Calculated properties

P63/mmc Be(0001) on I-42d ZnCN2(110), fit 2 was studied in r²SCAN+rVV10 with HSE06 band edges (remark: this method failed a lab check: a barrier's change between two metals on one substrate), where its electron barrier equals 2.93 eV and its hole barrier equals 1.99 eV.
hexagonal WC(10-11)/monoclinic Ga2Se3(010) was studied in r²SCAN+rVV10 with HSE06 band edges (remark: this method failed a lab check: a barrier's change between two metals on one substrate), where its electron barrier equals 0.753 eV and its hole barrier equals 1.30 eV.
Within r²SCAN+rVV10 with HSE06 band edges, face-centered cubic Pt(111)/orthorhombic BeSiN2(100) (remark: this method failed a lab check: a barrier's change between two metals on one substrate) is found to have an electron barrier of 4.06 eV and a hole barrier of 2.44 eV.
Within r²SCAN+rVV10 with HSE06 band edges, cubic MgPd(100)/α-Zn2SiO4(11-20) (remark: this method failed a lab check: a barrier's change between two metals on one substrate) is found to have an electron barrier of 1.04 eV and a hole barrier of 3.82 eV.
Within r²SCAN+rVV10 with HSE06 band edges, hexagonal PtSn(10-10)/cubic Li2AgSb(110) (remark: this method failed a lab check: a barrier's change between two metals on one substrate) is found to have an electron barrier of 0.969 eV and a hole barrier of -0.304 eV.
Within r²SCAN+rVV10 with HSE06 band edges, a Bi(0001) contact to ZrSe2 monolayer (remark: this method failed a lab check: a barrier's change between two contacts, against spectra) is found to have an electron barrier of 0.201 eV and a hole barrier of 0.842 eV.
Within r²SCAN+rVV10 with HSE06 band edges, hexagonal Mg(0001)/α-BaCu2Se2(101) (remark: this method failed a lab check: a barrier's change between two metals on one substrate) is found to have an electron barrier of 0.547 eV and a hole barrier of 1.14 eV.
Cd deposited on BeTe(001) was studied in r²SCAN with HSE06 band edges (remark: this method failed a lab check: a barrier's change between two contacts on one III–V crystal; this method failed a lab check: a barrier's change between two nitrides or other such compounds on Si or Ge), where its electron barrier equals 1.95 eV and its hole barrier equals 0.460 eV.
Within r²SCAN with HSE06 band edges, PdSi deposited on Ga2AsSb(001) (remark: this method failed a lab check: a barrier's change between two contacts on one III–V crystal; this method failed a lab check: a barrier's change between two nitrides or other such compounds on Si or Ge) is found to have an electron barrier of 0.164 eV and a hole barrier of 0.247 eV.
Within r²SCAN+rVV10 with HSE06 band edges, orthorhombic Ag3Sn(001)/trirutile-type MgTa2O6(100) (remark: this method failed a lab check: a barrier's change between two metals on one substrate) is found to have an electron barrier of 0.261 eV and a hole barrier of 4.18 eV.
Within r²SCAN+rVV10 with HSE06 band edges, CsCl-type VTc(100)/tetragonal AgTaF6(001) (remark: this method failed a lab check: a barrier's change between two metals on one substrate) is found to have an electron barrier of 1.26 eV and a hole barrier of 3.94 eV.
monoclinic NbAs2(20-1)/cubic CdTe(100), fit 2 was studied in r²SCAN+rVV10 with HSE06 band edges (remark: this method failed a lab check: a barrier's change between two metals on one substrate), where its electron barrier equals 1.09 eV and its hole barrier equals 0.201 eV.
P-3m1 Sb2Te(0001) on P21/m PbTi3O7(001) was studied in r²SCAN+rVV10 with HSE06 band edges (remark: this method failed a lab check: a barrier's change between two metals on one substrate), where its electron barrier equals 0.807 eV and its hole barrier equals 2.48 eV.
Fm-3m Pd(111) on I41/amd ThSiO4(100) was studied in r²SCAN+rVV10 with HSE06 band edges (remark: this method failed a lab check: a barrier's change between two metals on one substrate), where its electron barrier equals 3.47 eV and its hole barrier equals 3.33 eV.
Fm-3m TiN(100) on P63/mmc YCuO2(11-22) was studied in r²SCAN+rVV10 with HSE06 band edges (remark: this method failed a lab check: a barrier's change between two metals on one substrate), where its electron barrier equals 1.14 eV and its hole barrier equals 2.79 eV.
P6/mmm SrPd5(10-10) on R-3m KNdS2(10-14) was studied in r²SCAN+rVV10 with HSE06 band edges (remark: this method failed a lab check: a barrier's change between two metals on one substrate; 4f levels left out), where its electron barrier equals 1.32 eV and its hole barrier equals 1.75 eV.
NbSi2 on BAs(001) was studied in r²SCAN with HSE06 band edges (remark: this method failed a lab check: a barrier's change between two contacts on one III–V crystal; this method failed a lab check: a barrier's change between two nitrides or other such compounds on Si or Ge), where its electron barrier equals 1.40 eV and its hole barrier equals 0.356 eV.
Within r²SCAN+rVV10 with HSE06 band edges, Fm-3m Al(100) on Pm-3m KMgF3(100) (remark: this method failed a lab check: a barrier's change between two metals on one substrate) is found to have an electron barrier of 4.19 eV and a hole barrier of 5.61 eV.
Within r²SCAN+rVV10 with HSE06 band edges, hexagonal Hf2S(0001)/tetragonal GeO2(100) (remark: this method failed a lab check: a barrier's change between two metals on one substrate) is found to have an electron barrier of -0.185 eV and a hole barrier of 3.93 eV.
hexagonal NbSe2(0001)/monoclinic MnPS3(001) was studied in r²SCAN+rVV10 with HSE06 band edges (remark: this method failed a lab check: a barrier's change between two metals on one substrate), where its electron barrier equals 1.71 eV and its hole barrier equals 1.28 eV.
Within r²SCAN with HSE06 band edges, Sc deposited on Ge(110) is found to have an electron barrier of 0.469 eV and a hole barrier of 0.184 eV.
P63/mcm Zr5Ge3(10-10) on P63/mmc MoSe2(0001) was studied in r²SCAN+rVV10 with HSE06 band edges (remark: this method failed a lab check: a barrier's change between two metals on one substrate), where its electron barrier equals 0.484 eV and its hole barrier equals 0.918 eV.
Within r²SCAN+rVV10 with HSE06 band edges, hexagonal Ti2AlC(0001)/monoclinic As2Te3(100) (remark: this method failed a lab check: a barrier's change between two metals on one substrate) is found to have an electron barrier of 0.564 eV and a hole barrier of 0.101 eV.
face-centered cubic Rh(110)/tetragonal Ga2AsP(100) [zincblende (110)] was studied in r²SCAN+rVV10 with HSE06 band edges (remark: this method failed a lab check: a barrier's change between two metals on one substrate), where its electron barrier equals 0.958 eV and its hole barrier equals 0.802 eV.
hexagonal PtSn(10-10)/tetragonal BaS3(100) was studied in r²SCAN+rVV10 with HSE06 band edges (remark: this method failed a lab check: a barrier's change between two metals on one substrate), where its electron barrier equals 0.598 eV and its hole barrier equals 1.85 eV.
TiSi2 on Ge(001) was studied in r²SCAN with HSE06 band edges, where its electron barrier equals 0.390 eV and its hole barrier equals 0.263 eV.
Within r²SCAN+rVV10 with HSE06 band edges, In(101) on top of LiTaO3(10−10) is found to have an electron barrier of 1.16 eV.
Within r²SCAN+rVV10 with HSE06 band edges, hexagonal Hf5Ge3(10-10)/half-Heusler YNiSb(110) (remark: this method failed a lab check: a barrier's change between two metals on one substrate) is found to have an electron barrier of 0.191 eV and a hole barrier of 0.209 eV.
1T-PtTe2(0001)/tetragonal MgF2(101) was studied in r²SCAN+rVV10 with HSE06 band edges (remark: this method failed a lab check: a barrier's change between two metals on one substrate), where its electron barrier equals 3.79 eV and its hole barrier equals 5.84 eV.
Within r²SCAN with HSE06 band edges, PtSi deposited on AlAs(110) (remark: this method failed a lab check: a barrier's change between two contacts on one III–V crystal; this method failed a lab check: a barrier's change between two nitrides or other such compounds on Si or Ge) is found to have an electron barrier of 1.04 eV and a hole barrier of 0.957 eV.
Pm-3m RuAl(100) on Pnma PbCl2(101), fit 2 was studied in r²SCAN+rVV10 with HSE06 band edges (remark: this method failed a lab check: a barrier's change between two metals on one substrate), where its electron barrier equals 1.09 eV and its hole barrier equals 3.17 eV.
Mo(110) on LiYF4(112) (scheelite structure) was studied in r²SCAN+rVV10 with HSE06 band edges, where its electron barrier equals 3.84 eV.